[r2SCAN+rVV10//rev-vdW-DF2] the reaction N2O* → N2* + O* on Ir(111) precovered with 1.9 (MeCp) per nm², 1.61 nm² cell (remark: the same calculation in rev-vdW-DF2 missed its lab check on clean surfaces' barriers): activation barrier from the adsorbed reactant = 0.04 eV, reverse activation barrier from the separately adsorbed products = 2.23 eV, energy of the transition state relative to the gas-phase reactant = -1.00 eV
[RPBE//rev-vdW-DF2] reaction Ru(PF3)* → Ru* + PF3* on Ru(0001) precovered with 5.9 CO per nm², simulation cell of 1.02 nm² in the surface plane (remark: a bond is so stretched that an adsorbate may be little more than its pieces; a ligand is bound by another atom than usual): activation barrier from the adsorbed reactant = 0.21 eV
[optB88-vdW//rev-vdW-DF2] reaction RhCp(CO)2* → Rh(CO)2* + (Cp)* on Rh(111) precovered with 7.6 CO per nm², simulation cell of 1.57 nm² in the surface plane (remark: the same calculation in rev-vdW-DF2 missed its lab check on clean surfaces' barriers; DFT didn't follow the whole path): activation barrier from the adsorbed reactant = 1.61 eV, energy of the transition state relative to the gas-phase reactant = -1.30 eV
[optB88-vdW//rev-vdW-DF2] reaction Ru(acac)2(CO)2* → Ru(acac)2(CO)* + CO* on Al-terminated RuAl(100) precovered with 1.9 CH3CH(CH2)CH3 per nm², 1.61 nm² cell, acac: acetylacetonate (remark: the same calculation in rev-vdW-DF2 missed its lab check on clean surfaces' barriers): activation barrier from the adsorbed reactant = 0.98 eV, energy of the transition state relative to the gas-phase reactant = -3.92 eV
[r2SCAN+rVV10//rev-vdW-DF2] the reaction cyclo[C(CH3)CH2CH2CH2CH2]* → cyclo[C(CH3)CH2CH2CH2CH]* + H* on Al-terminated D023-ZrAl3(110) (remark: the same calculation in rev-vdW-DF2 missed its lab check): activation barrier from the adsorbed reactant = 1.08 eV
[optB88-vdW//rev-vdW-DF2] surface reaction SiCl4(ads) → SiCl3(ads) + Cl(ads) on Co/Si-terminated CoSi(100) initially covered with CH2CHCH2 at 3.4 per nm², simulation cell of 1.17 nm² in the surface plane (remark: the same calculation in rev-vdW-DF2 missed its lab check on clean surfaces' barriers; the layer rearranges into a higher form than its reference, and a lower one may exist): activation barrier from the adsorbed reactant = 0.97 eV, energy of the transition state relative to the gas-phase reactant = 0.42 eV
[RPBE//rev-vdW-DF2] reaction Ni(Me-amd)2* → Ni(CH3NC(CH3)NCH2)(Me-amd)* + H* on Ni/Si-terminated NiSi(111) precovered with 2.6 Si per nm², 1.54 nm² cell, Me-amd: N,N'-dimethylacetamidinate (remark: the surface itself rearranges; the saddle has no imaginary mode on a rigid slab; DFT didn't follow the whole path): activation barrier from the adsorbed reactant = 2.57 eV
[r2SCAN+rVV10//rev-vdW-DF2] surface reaction MoO2Br2_ads → MoO2Br_ads + Br_ads on Mo(110) with 14.3 × 10¹⁴ cm⁻² of preadsorbed Al, simulation cell of 1.12 nm² in the surface plane (remark: the same calculation in rev-vdW-DF2 missed its lab check on clean surfaces' barriers; an adsorbed state may be short-lived; it may split as it lands): activation barrier from the adsorbed reactant = 0.63 eV